formula, symmetry, case, functional, remark, result
MoSeTe, -, freestanding sheet, PBE+D3(BJ), -, ΔHf -0.33 eV per atom
InAlO3, -, "freestanding sheet, bilayer, 180° twist, O on top of O", PBE+D3(BJ), -, adhesion energy between the two layers 0.244 J/m2
Ga2SeS, -, "freestanding sheet, bilayer, 180° twist, S on top of Ga", PBE+D3(BJ), doubtful, CBM depth below vacuum 3.76 eV
tetragonal Mn2Al2SiGe, P4/nmm, 2/2 SL, SevenNet-0 (machine-learned potential), -, cell volume per atom 14.5 A^3/atom